Calculated properties

Sn4CuNi (P4/mmm, tetragonal) by r2SCAN => density of states within about 0.4 eV of the Fermi level 0.374 states/eV per atom
Po3Bi2, two-dimensional (2D) nanosheet, bilayer, 180° twist, Po on top of Po by LDA => electron affinity 4.7 eV
MoCa2SeO8 (P2/c, monoclinic), 2/2 SL by HSE06 => energy of formation -2.2 eV/atom
Ni3Pt (I4/mmm) by MACE-MPA-0 (machine-learned potential) => volume 12 Å³/atom
AgCuAl2Se2Te2 (C2) by r2SCAN => energy of formation -0.6 eV/atom
Cr2CN (P-6m2), 1 + 1 superlattice by PBEsol => density of states within about 0.4 eV of the Fermi level 0.495 states/eV per atom
Au2InSb (Amm2, orthorhombic) by BEEF-vdW => density of states within about 0.4 eV of the Fermi level 0.412 states/eV per atom
D019 Ir3W by PBEsol => computed band gap 0.0 eV
delafossite AgAlO2 (R-3m) by r2SCAN+D3(BJ) => energy of formation -2.2 eV/atom
Ir3Co3Sc2B4 (P6/mmm, hexagonal), 2/2 SL by PBEsol => energy of formation -0.6 eV/atom
FeCo4 (R-3m, rhombohedral) by r2SCAN => net moment 2.0 μB/atom; vs experimental value: Fe0.2Co0.8 (alloy): saturation moment per atom = 1.95 μB
NbInO4 (Cmcm, orthorhombic) by LAK => hole mass (harmonic mean over directions) 1.370 m_e
ordered Ta0.5Nb0.5Mo4 (P4/n, tetragonal), 2/2 SL by SevenNet-0 (machine-learned potential) => energy of formation -0.1 eV/atom
Hf4C (Pm-3m) by PBEsol => density of states within about 0.4 eV of the Fermi level 1.132 states/eV per atom
ordered Ba0.5Sr0.5AuP (Pmm2, orthorhombic), 2/2 SL by r2SCAN => energy of formation -1.0 eV/atom
RuNb5Si2 (P-4m2, tetragonal) by HSE06 => density of states within about 0.4 eV of the Fermi level 0.365 states/eV per atom
MoVB3 (Amm2, orthorhombic), 1/1 SL by r2SCAN+SOC (remark: doubtful: it includes the strain energy of another functional's geometry) => energy of formation -0.6 eV/atom
ordered Nb2Co2In0.5Ga0.5 (P4/m, tetragonal), 1/1 SL by MACE-MPA-0 (machine-learned potential) => shear modulus (Hill average) 62.14 GPa, Young's modulus (Hill average) 167.8 GPa, highest zone-centre vibration of the computed cell 272.1 cm⁻¹, Poisson's ratio (Hill average) 0.350, longitudinal speed of sound in a polycrystal 5.545 km/s, transverse speed of sound in a polycrystal 2.661 km/s
PdAuIn3 (P2/m), 1 + 1 superlattice by optB88-vdW => density of states within about 0.4 eV of the Fermi level 0.311 states/eV per atom
Ga6CdLiCa2 (P-4m2, tetragonal), 1/1 SL by OFR2 (remark: doubtful: it includes the strain energy of another functional's geometry) => energy of formation -0.4 eV/atom
Fe2GaGe (Fm-3m) by WC => computed band gap 0.0 eV
1T-NbSe2 (P-3m1, trigonal) by LDA => density of states within about 0.4 eV of the Fermi level 0.543 states/eV per atom
Ga2Se2S (I4_1md, tetragonal) by B3LYP => computed band gap 3.1 eV
Pt2CrV (P4/mmm, tetragonal), 1/1 SL by PBEsol => net moment 0.2 μB/atom
MgZnO2 (P3m1), 3 + 3 superlattice by M06-SX => computed band gap 3.4 eV; vs experimental value: Mg0.5Zn0.5O (alloy): band gap = 4.5 eV (film)
NiTa2ZrSi4 (Pm, monoclinic) by PBEsol => density of states within about 0.4 eV of the Fermi level 0.371 states/eV per atom
NbCu2 (Fd-3m) by HSE06 (remark: doubtful) => net moment 0.5 μB/atom
Rh2BiSbS2 (P21), 2 + 2 superlattice by r2SCAN => computed band gap 0.7 eV
SmLiTeSe (R3m, rhombohedral), 1/1 SL by PBEsol+SOC => net moment 1.3 μB/atom
NbSeTe, two-dimensional (2D) nanosheet, bilayer, 0° twist, Se atop Nb by rev-vdW-DF2 (remark: doubtful) => work function 5.3 eV
AlCuNiZr (P-3m1, trigonal) by PBEsol+DMFT => computed band gap 0.0 eV
ordered HfNbCSe0.5S0.5 (P-6m2, hexagonal), 1/1 SL by r2SCAN => energy of formation -1.2 eV/atom